Computed values

PBEsol on HSE06 geometries gives Ru on Ge's site in diamond-cubic Ge (space group Fd-3m) (at the measured lattice, charge -1, spin 1/2, about C3v symmetry, nucleus: Ge with 4 Ge at 2.44 to 2.45 Å, 7.94 Å from the atom with the most spin, mean of 3 alike) (remark: sensitive to the k-mesh) an integrated spin magnetization in the atom's Voronoi volume of 0.011 electrons.

harmonic transition-state theory on r²SCAN+rVV10//rev-vdW-DF2 gives the surface reaction Rh(CH2CHCH2)3(ads) + O(ads) → Rh(CH2CHCH2)2(ads) + CH2CH(CH2)O(ads) on Rh(100) (remark: the same calculation in rev-vdW-DF2 missed its lab check on barriers; the barrier may be far too high, as the path may not begin at the reactant's lowest pose; the path may not begin at the reactant's pose; DFT didn't follow the whole path) a log10(k_rev/s⁻¹) at 300 °C, per site at unit coverages of 2.3.

DFT-LDA predicts that polar orthorhombic (Pca21) ZrO2 with Ho on 6.25% of the cation sites and compensating vacancies on 1.56% of the O sites (stress-free, one quasi-random Zr30Ho2O63 cell, uniform polarization reversal with the polar and spacer layers swapping roles) (remark: the same calculation in r2SCAN+rVV10 missed its lab check; real films switch at far lower fields) has an intrinsic E_c from the steepest slope of the path (forward) of 8.9 MV/cm and an E_c,int from the path's maximum slope, backward direction of 7.1 MV/cm.

r²SCAN ΔSCF gives a pair made of F on the O site and Cl on the O site in monoclinic zirconia (charge 0, on the O site with 3 Zr at 2.05 to 2.16 Å, atom: F with 3 Zr at 2.16 to 2.32 Å, 5 O at 2.51 to 2.74 Å and 1 Cl at 2.59 Å, part of the defect) (remark: such values missed their lab check, which had only other elements) a F 1s core-level binding energy shift relative to substitutional F on the O site in charge state +1 of -0.58 eV, a F 1s initial-state CLS vs. F_O (q = +1) of -0.38 eV and a F 1s XPS shift due to final-state effects (referenced to fluorine substituting for oxygen in the +1 charge state) of -0.20 eV.

LAK ΔSCF on r²SCAN geometries gives a Zn atom (with a share of the trapped electrons; neighbours O at 1.99, 2.03 and 2.07 Å; nearest metal Ga at 2.49 Å; 1.48 Å from the defect) at an O vacancy with one H 3.6 Å away (charge -1; as H on metal; the missing O was bonded to 3 In and 1 Ga; the metals nearest to the vacant site are Zn at 1.5 Å, Ga at 1.6 Å, In at 2.5 Å, Zn at 2.8 Å and Zn at 3.5 Å) in amorphous indium gallium zinc oxide with an atomic ratio of In:Ga:Zn = 3:1:2 (remark: not checked against measurements; a learned potential made the glass; it may ionize in a larger cell; metals trap two of the electrons, and in HSE06 such forms are almost never as stable as charge +1; without the cell's charged background, about 0.2 eV higher per unit of positive charge) a ΔE_B(Zn 2p) with respect to the pristine-film Zn average of -0.13 eV.

PBEsol ΔSCF on HSE06 geometries predicts that a Si atom (bonded to 4 O at 1.60 to 1.63 Å; bonded to the added O; 1.7 Å into the amorphous SiO2 from the SiO2/HfO2 interface nearest the channel's upper face) at interstitial O (charge -2; 3.1 Å into the amorphous SiO2 from the SiO2/HfO2 interface nearest the channel's upper face) in a stack of (001) silicon with HfO2 over an interlayer of SiO2 (remark: atoms' shifts narrowly missed their lab check; one small model of the interface; includes a wider rearrangement of the stack; atoms move off their sites; the frozen core made Si's shifts 12% too large in test molecules; includes this model's interface dipole) has a Si 2p binding energy minus its mean over interior atoms of the silicon without the defect of 2.58 eV, an initial-state contribution to the Si 2p core-level shift relative to the mean line position inside the defect-free Si of 0.51 eV and a final-state component of the Si 2p CLS (vs. defect-free Si interior average) of 2.07 eV.

r2SCAN meta-GGA gives Bi diffusion via vacancies in tetragonal tungsten disilicide (space group I4/mmm) (on the Si sublattice, in a pair with one Si vacancy) a Bader atomic charge of bismuth in the transition-state configuration of 0.00 e, a local magnetic moment on Bi in the transition state of 0 μ_B, a relaxation volume at the saddle point of 12.5 Å^3, a shortest Bi-W interatomic distance at the saddle point of 2.67 angstrom and a shortest Bi-Si interatomic distance at the saddle point of 2.70 angstrom.

rev-vdW-DF2 gives the band of the antisymmetric deformation of CH3 bonded to N (the higher in wavenumber of 2 such; 2 modes per cell) at the reacting site before the step NMe2* + H* → HNMe2 (earlier: HNMe2 dissociates at a bond to H) on clean Mo(110) (cell covering 1.1 square nanometres) (remark: not checked against measurements) a surface-normal component of the infrared intensity per cell of 6.7 km/mol.